With PBEsol, we obtain for monoclinic Na$_3$TaSe$_3$S (Cm) a longitudinal sound velocity v$_l$ (polycrystalline) of 2.736 km/s, a S-wave velocity of the polycrystalline material of 1.091 km/s and a θ$_D$^el of 117.5 K.